First-principles data

[a fit to the RPA's screening (on r²SCAN's bands)] MgSi16O32 [P2/m, no. 10]: inverse range of the screening = 1.23 Å⁻¹